At the HSE06+D3 level, C4H6Cl10Ge4 [P-1] (keeping the C4H6Cl10Si4 lattice) shows a calculated smallest direct gap of 5.378 eV. According to DFT (r2SCAN), CuGa2Te4 [Ama2] has a density of 5.757 g/cm³, a mean distance to the nearest neighbour of 2.587 Å, a lattice constant a of 8.305 Å, a lattice constant b of 8.434 Å and a lattice constant c of 11.75 Å. At the DFT-PBEsol level, Ca2ScBiO6 [Fm-3m] shows a volume of 14 Å³/atom. According to TM, SmIr3B [Pm-3m] (-0.75% biaxial strain in the (001) plane) has a magnetic moment of 1.0 μB/atom.